crystal; space group; case; functional; remark; result
InGaZnO₄ (R3m) doped with lutetium to 7.7×10²⁰ atoms/cm³ (6.25% of the zinc sites); -; layered Ga/Zn ordering, periodically repeated neutral impurities, r2SCAN lattice of the pure host crystal, spin-orbit coupling not included; r2SCAN; the same calculation in HSE06 missed its lab check; calculated change in the band gap on doping (between the host-like band edges) 0.071 eV
the gas-phase dissociative ionization e⁻ + Ga(OH2) → Ga + H2O⁺ + 2 e⁻; -; -; CCSD(T)//ωB97X-D3(BJ); not checked against measurements; thermochemical threshold energy at 0 K 12.70 eV
5-fold site on the ScF₃(100) surface; -; reaction Sc* + 3 F* + 3 SiI4(g) → Sc vacancy + ScI3(g) + 3 SiFI3(g) at a top Sc atom (originally bonded to 5 F), cell area 1.62 nm²; ωB97M-V//r²SCAN+rVV10; "r2SCAN+rVV10 missed its lab check on which materials etch; the vacancy's form may be peculiar to r2SCAN+rVV10"; overall reaction energy per atom removed 4.46 eV
fragmentation of an isolated SiO(OH)₂ molecule into SiO(OH)⁻ and OH upon electron attachment; -; -; ωB97M-V//ωB97X-D3(BJ); not checked against measurements; thermochemical threshold energy at 0 K 2.78 eV
cubic Al; Fm-3m, no. 225; free-standing wire, 0.76 nm across and running along [110],, 8 atoms in one repeat length; RPBE on rescaled r²SCAN geometries; not checked against measurements; "excess energy over the bulk crystal (0 K) 0.489 eV/atom; excess energy per nominal surface area (0 K) 0.90 J/m²"
Ru(10-15) with adsorbed CH₂CHCHCH₂; -; -; detailed balance with unit sticking on optB88-vdW//rev-vdW-DF2; the same calculation in rev-vdW-DF2 missed its lab check on binding energies; "log10 of the desorption rate constant in s⁻¹ (200 °C) -14.4; log10 of the desorption rate constant in s⁻¹ (300 °C) -8.8; log10 of the desorption rate constant in s⁻¹ (400 °C) -4.9"
gas-phase reaction NbH(OEt)4 → Nb(OEt)3 + EtOH; -; -; CCSD(T)//PBE0-D3(BJ); "not checked against measurements; the saddle lies below the separated products"; activation enthalpy at 298 K (one step) 195.8 kJ/mol
gas-phase ligand exchange Pt(MeCp)(CH3)3 + SiH3N(CH3)2 → Pt(N(CH3)2)(MeCp)(CH3)2 + SiH3CH3; -; -; ωB97X-D3(BJ); -; "activation entropy at 298 K and 1 bar (from separated reactants, singlet path) -237.2 J/(mol K); zero-point contribution to the activation enthalpy (from separated reactants, singlet path) 9.0 kJ/mol"
pristine AlN(10-10); -; "surface Al atom (bonded to 3 N, and to O of the adsorbate; 0.1 Å below the adsorbate-free surface's top heavy atom) beside intact adsorbed MeOH, adsorbed at a surface density of 1.08 × 10¹⁴ per cm²"; PBEsol ΔSCF on r²SCAN+rVV10 geometries; "its lab check passed, but had no case like this; at best metastable, as a reacted form is lower"; core-level Al 2p3/2 binding-energy shift (relative to the substrate's own line) 0.61 eV
gas-phase dissociation SiH3(nBu) → SiH2(nBu) + H; -; -; B2GP-PLYP-D3(BJ)//ωB97X-D3(BJ); not checked against measurements; bond dissociation energy at 0 K 3.86 eV
aqueous-phase scission of the germanium–tin bond in Ge(OH)₃-SnH₃ (a molecular model for GeSn) by HF; -; with 3 extra explicit water molecules and 1 M etchant, via an associative route; r²SCAN-D4/SMD//B3LYP-D4; "this method missed its lab check; the vibrations don't confirm a saddle"; Gibbs energy of the second transition state relative to the separated reactants (Ge-Sn breaks, 25 °C) 117.5 kJ/mol
reaction intermediate of MoBr₄ + Al(CH₃)₂Cl → MoBr₃Cl + Al(CH₃)₂Br (ligand exchange, gas phase); -; S = 1, with both the original and the newly formed bonds; ωB97X-D3(BJ); -; "Al-Br distance (bond that the reaction forms) 2.52 Å; Al-Br Mayer bond order (bond that the reaction forms) 0.44"
the gas-phase dissociation Hf(OMe)3(SMe) → Hf(OMe)3 + SMe; -; -; B2GP-PLYP-D3(BJ)//ωB97X-D3(BJ); not checked against measurements; bond dissociation energy at 0 K 3.93 eV
a-InGaZnO (In:Ga:Zn = 3:1:1); -; "In atom (neighbours O at 2.11, 2.13, 2.16, 2.16, 2.17 and 2.33 Å; nearest metal Zn at 3.11 Å; 2.46 Å from the defect) at interstitial H (charge +1; as a hydroxyl; nearest metals In at 2.4 Å, In at 2.5 Å, In at 2.6 Å, Ga at 3.1 Å and In at 3.1 Å)"; r2SCAN; "not checked against measurements; a learned potential made the glass; without the cell's charged background, about 0.2 eV higher per unit of positive charge; with the core hole its sign may differ"; "initial-state In 1s binding-energy shift (relative to its element's mean in the defect-free film) 0.01 eV; initial-state In 1s binding-energy shift (relative to the same atom without the defect) 0.44 eV"
an O vacancy in amorphous In-Ga oxide (In:Ga = 1:5); -; mean over samples; DD-PBE0 + transition-state theory with r²SCAN prefactors; "a learned potential made the glass; not checked against measurements"; "log10 of the defect's diffusivity in cm²/s (at 100 °C, Fermi level at the conduction band minimum, with trapping at charge 0) -36.6; log10 of the defect's diffusivity in cm²/s (at 200 °C, Fermi level at the conduction band minimum, with trapping at charge 0) -29.0; log10 of the defect's diffusivity in cm²/s (at 300 °C, Fermi level at the conduction band minimum, with trapping at charge 0) -24.1; log10 of the defect's diffusivity in cm²/s (at 400 °C, Fermi level at the conduction band minimum, with trapping at charge 0) -20.6"
gas-phase reaction Hf(NMe2)3(NEt2) → Hf(NMe2)3 + NEt2; -; -; a collision-limit estimate on ωB97M(2)//PBE0-D3(BJ); not checked against measurements; "log10 of an upper bound on the high-pressure rate constant in s⁻¹ (200 °C) -24.1; log10 of an upper bound on the high-pressure rate constant in s⁻¹ (300 °C) -16.4; log10 of an upper bound on the high-pressure rate constant in s⁻¹ (400 °C) -11.0"